Computed values

With r2SCAN + spin-orbit coupling, we obtain for BaPb2HgF8 [Pmmm] a VB spin splitting of 0.00 meV, a valence-band linear Rashba/Dresselhaus spin-splitting coefficient of 0.00 eV Å, a CB spin splitting of 0.00 meV and a spin-splitting parameter α of the conduction band of 0.00 eV Å.
With r²SCAN, we obtain for Zr8Bi2S [C2/m] a density of states at the Fermi level with spin-orbit coupling of 0.64 per eV per atom.
Calculations on ordered LaGa0.5Al0.5 [P21/m] with r²SCAN yield a mean atomic volume of 28.9 Å^3/atom.
Calculations on Sr2BiIn3O8 [R3m] with r²SCAN yield an energy above the convex hull of 97 meV/atom, a cohesive energy of 4.60 eV/atom, a crystallographic density D_x of 6.35 g/cm³ and a formation energy per atom including spin-orbit coupling of -2.019 eV/atom.
Calculations on BaCa6Mg [R-3m] with r²SCAN yield a bulk modulus K of 16 GPa.
Calculations on La4PtAsTe2 [P2/m] with r2SCAN+rVV10 yield a CIELAB lightness L* of 60, a CIELAB red-green coordinate a* of -3, a CIE b* of -5 and a CIELAB chroma C* of 5.
With r2SCAN+U, we obtain for SrCrReO6 [P312] a mean atomic volume of 13.5 Å^3/atom.
Calculations on C6H4N2O2S [P21/c] with HSE06 yield a computed min. direct gap of 3.58 eV and a computed E_g^SOC of 3.58 eV.
Calculations on Mn5As4 [Cmc21] with r²SCAN yield a per-atom electron population of the occupied Mn(3d) states of 5.5, a Mn 3d-band center vs. E_F (occupied states) of -3.26 eV, a per-atom electron population of the occupied As(4s) states of 1.7, an As 4s-band center vs. E_F (occupied states) of -11.40 eV, a per-atom electron population of the occupied As(4p) states of 4.2 and an As 4p-band center vs. E_F (occupied states) of -3.46 eV.
With r²SCAN, we obtain for Cs3RbMo2O8 [P-3m1] a NN Mo–O separation of 1.75 Å, a NN Rb–O separation of 2.81 Å and a NN Cs–O separation of 2.86 Å.
Calculations on C16H10ClCuN5O [P-1] with r2SCAN+rVV10 yield a m_h* (∥ b) of 20 m_e.
With r2SCAN+rVV10, we obtain for NiSe4 [P21/c] an average QTAIM atomic volume of Ni of 10.8 Å³ and an average QTAIM atomic volume of Se of 24.0 Å³.
Calculations on MgPd6Cu2 [P-3m1] with r²SCAN yield a real permittivity ε′ at 633 nm of -9.9 and an absorptive part ε_2 of the complex permittivity for 633 nm light of 17.
Calculations on LuSb2O4Cl [P4/mmm] with r²SCAN yield a splitting of the top two valence bands of 0.94 eV.
Calculations on Cs2Sc2NpTe6 [C2/m] with r2SCAN+rVV10 yield a magnetic moment of 0.00 Bohr magnetons per atom.
Calculations on Mn7(PO4)6 [P-1] with r2SCAN+U yield a B/G of 2.32, a P-wave velocity V_P of 5.67 km s⁻¹, a transverse elastic wave velocity v_t of 2.96 km s⁻¹, an average sound speed v_avg of 3.32 km s⁻¹, a Debye temperature θ_D of 436 K and a minimum lattice thermal conductivity κ_min of 1.3 W/(m·K).
With r2SCAN+rVV10 shifted to the HSE06 gap, we obtain for RaSr4Cl10 [R-3m] a direct absorption edge (α = 1 μm⁻¹) of 6.94 eV, a computed absorption onset energy minus bandgap of 0.45 eV, a direct absorption edge (α = 10 μm⁻¹) of 7.52 eV, a linear absorption coefficient (direct transitions, 589 nm) of 0.00 per μm and a theoretical maximum power conversion efficiency of a 0.5 μm thick solar cell from direct absorption of 0.0 %.
Calculations on Tl3PbMn2Cl9 [P-3m1] with r2SCAN+U+rVV10 yield a ΔE_f of -1.37 eV/atom.
Calculations on AgAuSn2Se4 [Fmm2] with r2SCAN+rVV10 yield a CIELAB lightness L* of 63, a CIELAB red-green coordinate a* of 2, a CIE b* of 1 and a CIELAB chroma C* of 3.
With r2SCAN+rVV10, we obtain for K2TlCuBr4 [Cmcm] a mean Bader effective charge Q_B of K of 0.82 e, a mean Bader effective charge Q_B of Tl of 0.72 e, a mean Bader effective charge Q_B of Cu of 0.51 e and a mean Bader effective charge Q_B of Br of -0.72 e.
With r2SCAN+rVV10, we obtain for RbAgBiBr6 [C2] a mean atomic volume of 36.4 Å^3/atom.
With r²SCAN, we obtain for Ti2Ru3Al [P4/mmm] an ω_p of 4.90 eV, an rms band velocity at the Fermi level of 5.42 ×10⁵ m/s, a λ × ρ_0 of 12.6 ×10⁻¹⁶ Ω m², a min. plasma freq. of 4.82 eV, a Drude plasma energy (maximum over directions) of 4.94 eV and a product of resistivity and electron mean free path along the most favourable axis of 11.0 ×10⁻¹⁶ Ω m².
Calculations on ZrFeAs [Pnma] with r²SCAN yield a ρλ along the worst axis of 38.2 ×10⁻¹⁶ Ω m².
With r2SCAN+rVV10, we obtain for C9H12LiNO3 [P-1] a single-crystal elastic constant C11 of 41.6 GPa, a single-crystal elastic constant C12 of 6.8 GPa, a single-crystal elastic constant C13 of 7.7 GPa, a single-crystal elastic constant C22 of 21.1 GPa, a single-crystal elastic constant C23 of 3.5 GPa and a single-crystal elastic constant C33 of 30.2 GPa.